First-principles data

We ran r2SCAN+rVV10 on GaSF (Pnnm, orthorhombic) and found that its hole effective mass along the b axis is 0.59 mₑ, its hole effective mass along a is 4.5 mₑ and its effective mass of holes in the c direction is 7.1 mₑ.